Computed values

## 4H-SiC (space group P6_3mc), native carbon interstitial adjacent to oxygen at an interstitial site (C_i–O_i), total spin moment of 1 μB in the -1 charge state and 0 μB in the -2 charge state
DFT-HSE06 results
transition level ε(-/2-) measured from the VBM: 2.93 eV
transition level ε(-/2-) measured down from the CBM: 0.21 eV

## interstitial W in amorphous TiO2, averaged over cells with only the lowest-energy site of each counted
r2SCAN+rVV10 on r2SCAN geometries results
remark: not checked against measurements; a learned potential made the glass; charge or spin leaves the guest in some cells; a charge between them is left out, as it didn't stay on the guest
transition level ε(6+/4+) measured from the VBM: 2.48 eV

## α-MoTe2, sodium atom occupying a molybdenum lattice site (NaMo)
DFT-HSE06 results
transition level ε(0/-) measured from the VBM: 0.33 eV
transition level ε(0/-) measured down from the CBM: 0.88 eV
transition level ε(-/2-) measured from the VBM: 0.65 eV
transition level ε(-/2-) measured down from the CBM: 0.56 eV

## monoclinic ordered Ga0.125Al0.875N (space group Cm), carbon atom occupying an aluminum lattice site (CAl), ordered compound, not a random alloy, Wyckoff site 4b, 4 × N at d_avg = 1.89 Å
r2SCAN with HSE06 band edges results
remark: a charge may not be stable; the host's gap may be too narrow; this method missed its lab check
transition level ε(-/2-) measured from the VBM: 5.03 eV
transition level ε(-/2-) measured down from the CBM: 0.20 eV

## alpha-GeSe (space group Pnma), antimony atom occupying a selenium lattice site (SbSe)
DFT-HSE06 results
remark: may be too deep; a charge may not be stable; a less sure level; not checked against measurements
transition level ε(+/0) measured from the VBM: 0.00 eV
transition level ε(+/0) measured down from the CBM: 1.36 eV

## AlAs, vanadium atom occupying an aluminum lattice site, most favourable atomic arrangement for each defect charge
DFT-r2SCAN results
remark: not checked against measurements
transition level ε(0/-) measured from the VBM: 1.62 eV
pressure coefficient of ε(0/-1) − E_V: 18 meV/GPa
shift per unit pressure of the (0/-1) trap depth measured from the conduction band edge, E_C − E_T: -37 meV/GPa

## HfSiO4 (space group I41/amd), La on Hf's site next to Si on Hf's site, in its lowest form at each charge
DFT-r2SCAN results
remark: not checked against measurements
transition level ε(-/2-) measured from the VBM: 4.57 eV
pressure coefficient of ε(-1/-2) − E_V: 76 meV/GPa
shift per unit pressure of the (-1/-2) trap depth measured from the conduction band edge, E_C − E_T: -51 meV/GPa

## cubic Sc2O3 (space group Ia-3), Zr on Sc's site next to Zr on Sc's site, in its lowest form at each charge
DFT-HSE06 results
remark: the pair may not be bound; not checked against measurements
transition level ε(2+/0) measured from the VBM: 4.75 eV
pressure coefficient of ε(+2/0) − E_V: 5 meV/GPa
shift per unit pressure of the (+2/0) trap depth measured from the conduction band edge, E_C − E_T: 3 meV/GPa

## Ta_W in free-standing monolayer 2H-WS2 under 4% biaxial tensile strain
dielectric-dependent range-separated hybrid r2SCAN results
remark: depends on the cell's size; a charge is only barely stable; such values missed their lab check
transition level ε(+/0) measured from the VBM: 0.07 eV
transition level ε(+/0) measured down from the CBM: 1.84 eV
(+1/0) charge transition level relative to the vacuum level: -6.10 eV

## ordered Hf0.5Zr0.5O2 (space group Pc), nitrogen atom occupying an oxygen lattice site (NO), on the O sublattice with 1 Hf and 2 Zr neighbours, average bond length 2.11 Å, total magnetization 0 μB for q = +3 and 1 μB for q = +2, in a metastable structure at q = +2
HISS results
remark: it has rearranged away from the named sites; this method missed its lab check
transition level ε(3+/2+) measured from the VBM: 2.21 eV
transition level ε(3+/2+) measured down from the CBM: 4.29 eV

## AlN, calcium atom occupying an aluminum lattice site adjacent to a hafnium atom occupying an aluminum lattice site (CaAl–HfAl), most favourable atomic arrangement for each defect charge
DFT-HSE06 results
remark: its two charges lie on unlike sites or axes; not checked against measurements
transition level ε(+/0) measured from the VBM: 0.61 eV
pressure coefficient of ε(+1/0) − E_V: 2 meV/GPa
shift per unit pressure of the (+1/0) trap depth measured from the conduction band edge, E_C − E_T: 41 meV/GPa

## cubic Y2O3 (space group Ia-3), hafnium atom occupying an yttrium lattice site adjacent to an oxygen vacancy (HfY–VO), most favourable atomic arrangement for each defect charge
DFT-r2SCAN results
remark: not checked against measurements
transition level ε(+/0) measured from the VBM: 4.23 eV
pressure coefficient of ε(+1/0) − E_V: 10 meV/GPa
shift per unit pressure of the (+1/0) trap depth measured from the conduction band edge, E_C − E_T: 17 meV/GPa

## MgO (space group Fm-3m), Pd on Mg's site, net spin 0 μB at charge +2 and 1 μB at charge +1
DFT-HSE06 results
transition level ε(2+/+) measured from the VBM: 1.73 eV
transition level ε(2+/+) measured down from the CBM: 4.81 eV

## hexagonal La2O3, aluminum atom occupying a lanthanum lattice site adjacent to a germanium atom occupying a lanthanum lattice site (AlLa–GeLa), most favourable atomic arrangement for each defect charge
DD-r2SCAN results
remark: its two charges lie on unlike sites or axes; not checked against measurements
transition level ε(-/3-) measured from the VBM: 5.01 eV

## orthorhombic GeAsSe (space group Pnna), boron at an interstitial site (B_i)
r2SCAN+rVV10 with HSE06 band edges results
remark: a lower state may be missing; the guest may have taken a host atom's site; a charge may not be stable
transition level ε(+/0) measured from the VBM: 1.19 eV
transition level ε(+/0) measured down from the CBM: 1.08 eV

## β-Ga2O3 (space group C2/m), Al on Ga's site next to a vacancy of O, on the O site with 3 Ga neighbours at a mean 1.91 Å and the Ga site with 6 O neighbours at a mean 2.00 Å, net spin 1 μB at charge +1 and 0 μB at charge 0, in a metastable form at charge 0
DD-r2SCAN results
remark: one charge is never the lowest (negative U); the pair isn't bound at some charges
transition level ε(+/0) measured from the VBM: 3.65 eV
transition level ε(+/0) measured down from the CBM: 1.89 eV

## ZrSiO4 (space group I41/amd), B on O's site
r2SCAN with HSE06 band edges results
remark: a charge may not be stable; the host's gap may be too narrow
transition level ε(+/0) measured from the VBM: 4.54 eV
transition level ε(+/0) measured down from the CBM: 1.91 eV
transition level ε(0/-) measured from the VBM: 4.54 eV
transition level ε(0/-) measured down from the CBM: 1.90 eV

## zincblende BN, chromium atom occupying a boron lattice site (CrB), total spin moment of 2 μB in the +1 charge state and 3 μB in the 0 charge state
DFT-r2SCAN results
remark: this method missed its lab check
transition level ε(+/0) measured from the VBM: 2.52 eV
transition level ε(+/0) measured down from the CBM: 2.47 eV

## monoclinic ordered Sc0.125Al0.875N (space group Cm), gold atom occupying an aluminum lattice site (AuAl), ordered alloy, Wyckoff position 2a, coordinated by 4 N at an average distance of 1.91 Å
r2SCAN with HSE06 band edges results
remark: spin-orbit coupling matters here, and is left out; less sure for a partly filled d or f shell; the host's gap may be too narrow
transition level ε(+/0) measured from the VBM: 1.40 eV
transition level ε(+/0) measured down from the CBM: 3.95 eV
transition level ε(0/-) measured from the VBM: 2.10 eV
transition level ε(0/-) measured down from the CBM: 3.24 eV
transition level ε(-/2-) measured from the VBM: 2.67 eV
transition level ε(-/2-) measured down from the CBM: 2.68 eV

## ZnSe, zinc vacancy (VZn), total spin moment of 1 μB in the -1 charge state and 0 μB in the -2 charge state
HISS results
remark: this method missed its lab check
transition level ε(-/2-) measured from the VBM: 0.86 eV
transition level ε(-/2-) measured down from the CBM: 2.00 eV

## substitutional NO on the S site in freestanding single-layer 1T-SnS2
dielectric-dependent range-separated hybrid r2SCAN results
remark: such values missed their lab check
transition level ε(0/-) measured from the VBM: 2.31 eV
transition level ε(0/-) measured down from the CBM: 1.27 eV
(0/-1) charge transition level relative to the vacuum level: -5.72 eV

## alpha-quartz SiO2 (space group P3221), Sn on Si's site next to interstitial F, in its lowest form at each charge
DFT-r2SCAN results
remark: not checked against measurements
transition level ε(0/-) measured from the VBM: 0.92 eV
pressure coefficient of ε(0/-1) − E_V: 38 meV/GPa
shift per unit pressure of the (0/-1) trap depth measured from the conduction band edge, E_C − E_T: 55 meV/GPa

## cubic ordered Ga0.875Al0.125As (space group F-43m), ruthenium at an interstitial site (Ru_i), atomically ordered alloy
r2SCAN with HSE06 band edges results
remark: a lower state may be missing; spin-orbit coupling matters here, and is left out; less sure for a partly filled d or f shell
transition level ε(+/0) measured from the VBM: 0.62 eV
transition level ε(+/0) measured down from the CBM: 0.87 eV

## interstitial Ta impurity in hydrogenated silicon carbonitride dielectric (amorphous SiCN:H, [H] = 39 at.%), averaged over cells with only the lowest-energy site of each counted
PBEsol on r2SCAN geometries results
remark: not checked against measurements; the glass is a bond-switching model; an electronic state is unsure; inside a band
transition level ε(3+/2+) measured from the VBM: -0.08 eV

## GaP, rhenium atom occupying a gallium lattice site (ReGa)
r2SCAN with HSE06 band edges results
remark: spin-orbit coupling matters here, and is left out; less sure for a partly filled d or f shell; a charge may not be stable
transition level ε(-/2-) measured from the VBM: 2.25 eV
transition level ε(-/2-) measured down from the CBM: 0.01 eV

## an adatom of S on free-standing monolayer 1T-ZrS2
DFT-HSE06 results
remark: a charge is only barely stable; such values missed their lab check
transition level ε(0/2-) measured from the VBM: 1.95 eV
transition level ε(0/2-) measured down from the CBM: 0.11 eV
(0/-2) charge transition level relative to the vacuum level: -5.16 eV

## 1T-HfS2, palladium atom occupying a hafnium lattice site (PdHf)
r2SCAN+rVV10 with HSE06 band edges results
remark: less sure for a partly filled d or f shell; a charge may not be stable; a lower state may be missing
transition level ε(-/2-) measured from the VBM: 1.56 eV
transition level ε(-/2-) measured down from the CBM: 0.29 eV

## ordered inverse spinel Zn2SnO4 (space group P4_122), arsenic atom occupying an oxygen lattice site (AsO), Wyckoff site 8d, coordinated by 3 Zn and 1 Sn at an average distance of 2.04 Å
r2SCAN with HSE06 band edges results
remark: an unsure finite-size correction; a charge may not be stable; the host's gap may be too narrow; this method missed its lab check
transition level ε(3+/2+) measured from the VBM: 1.83 eV
transition level ε(3+/2+) measured down from the CBM: 1.44 eV

## rutile SnO2 (space group P42/mnm), Pd on Sn's site, net spin 1 μB at charge +1 and 0 μB at charge 0
HISS results
remark: this method missed its lab check
transition level ε(+/0) measured from the VBM: 0.82 eV
transition level ε(+/0) measured down from the CBM: 3.23 eV

## interstitial Mo in amorphous CaMgSi2O6, averaged over cells with only the lowest-energy site of each counted
DFT-r2SCAN results
remark: not checked against measurements; a learned potential made the glass
transition level ε(4+/3+) measured from the VBM: 0.94 eV
transition level ε(3+/+) measured from the VBM: 2.93 eV
transition level ε(+/0) measured from the VBM: 3.61 eV

## Y3Al5O12 garnet, chromium atom occupying an yttrium lattice site (CrY)
DD-RSH-CAM results
remark: less sure for a partly filled d or f shell; a charge may not be stable; the carriers may be the host's own; the host's gap may be too wide; this method missed its lab check
transition level ε(-/2-) measured from the VBM: 7.94 eV
transition level ε(-/2-) measured down from the CBM: 0.14 eV
transition level ε(2-/3-) measured from the VBM: 8.04 eV
transition level ε(2-/3-) measured down from the CBM: 0.04 eV

## cubic diamond (C), palladium on a lattice site (PdC), most favourable atomic arrangement for each defect charge
DFT-HSE06 results
remark: the spin is unsure
transition level ε(0/-) measured from the VBM: 3.48 eV
pressure coefficient of ε(0/-1) − E_V: 4 meV/GPa
shift per unit pressure of the (0/-1) trap depth measured from the conduction band edge, E_C − E_T: 1 meV/GPa